Computed values

monoclinic Sc₅SeS₅ in C2/m by r²SCAN => selenium electric field gradient (V_zz) 1.46 ×10²¹ V/m², quadrupole asymmetry parameter for selenium 0.13